r2SCAN run on niobium molybdenum oxide (NbMoO4) (I-4m2), (100) surface plane, film 7.9 angstroms in thickness finished: surface energy = 1.28 J/m²